Formula, Space group, Theory, Remark, Result
BAl3N4, P-43m, DFT (PBE), -, lowest optical-branch frequency at the BZ center (negative for an imaginary mode) 333.9 cm-1; ε_∞ (isotropic average) 4.855
ordered HgSe₀.₄Te₀.₆, I-4m2, DFT-LDA, without LO-TO splitting, highest Γ-point phonon frequency 162 cm-1